According to GGA-PBEsol, O on N's site in a stack of orthorhombic Hf0.5Zr0.5O2 between TiN(111) electrodes with 5.6 more O per nm² (electrode side of interface 1, 3.5 Å from the interface, 6 Ti neighbours, 6.3×10¹³ /cm²) (remark: one site in one model; the oxide holds a little charge at the Fermi level; only its sign was checked against measurements) has an electron Schottky barrier shift (positive if the effective work function rises) of -0.01 eV.

According to r²SCAN, interstitial O atom in a symmetric Pt(111)/amorphous ZrO2/Pt(111) structure (1.1 Å from the outermost atomic plane of the electrode at interface 1, 9.9×10¹³ cm⁻²) (remark: one site in one model; only its sign was checked against measurements) has an electron Schottky barrier shift (positive if the effective work function rises) of -0.01 eV.

At the r²SCAN level, the H_O substitution in the Mo(110)/amorphous Al2O3/Mo(110) sandwich containing 6.2 extra O per nm² (interface 1, 1.0 Å from the electrode's outermost plane, site bonded to 1 Al and 3 Mo, 8.9×10¹³ /cm²) (remark: one site in one model; only its sign was checked against measurements) shows an electron Schottky barrier shift (positive if the effective work function rises) of -0.03 eV.

According to r²SCAN, a W vacancy in a stack of amorphous SiO2 between W(110) electrodes with 1.8 more O per nm² (in the electrode's outer plane at interface 1, at a site bonded to 2 O + 8 W, 8.8×10¹³ per cm²) (remark: one site in one model; only its sign was checked against measurements) has an electron Schottky barrier shift (positive if the effective work function rises) of 0.07 eV.